K2TaNbO6 (R3m) (-2.25% biaxial (0001) strain at constant perpendicular cell length) was studied in GGA-PBE (remark: doubtful), where its hole mass (harmonic mean over directions) equals 1.419 m_e. Within GGA-PBEsol, RhCd2 (P4/mmm) (-0.8% biaxial strain in the (001) plane) is found to have a lowest optical phonon at the zone centre (negative if imaginary) of 81.96 cm⁻¹. As2Pd (I4/mmm) was studied in PBE+D3(BJ) (remark: without LO-TO splitting), where its top optical phonon equals 169 cm-1. Within DFT-LDA, Au5Sb (R32) is found to have an energy of formation of 0.02 eV/atom. Ba2RuTaO6 (P4/mmm) (+3% biaxial strain in the (001) plane) was studied in GGA-PBEsol, where its density of states within about 0.2 eV of the Fermi level equals 0.312 states/eV per atom, its spin polarisation near the Fermi level equals -39.42 %, its largest spin moment on one atom equals 0.948 μB, its energy relative to the unstrained cell equals 28.11 meV/atom and its mean in-plane stress, positive in tension equals 10.70 GPa. Sr2HfTiO6 (Pmm2) was studied in GGA-PBE (remark: without LO-TO splitting), where its top optical phonon equals 746 cm-1. Within MACE-MPA-0 (machine-learned potential), Hg3S2Te (I4/mmm) is found to have an elastic constant C44 of 15.48 GPa, a Poisson's ratio (Hill average) of 0.356, a longitudinal speed of sound in a polycrystal of 2.966 km/s, a transverse speed of sound in a polycrystal of 1.404 km/s and an elastic Debye temperature of 161.7 K. NaCoIrO4 (P4_122) was studied in PBE+U, where its net moment equals 0.34 μB/atom.